Simulation summary

At the HISS level, Cd$_{4}$Br$_{3}$Cl$_{5}$ [Pm, monoclinic] (remark: doubtful: it includes the strain energy of another functional's geometry) shows an energy of mixing from CdBr2 and CdCl2 in the R-3m structure of 2.511 meV/atom.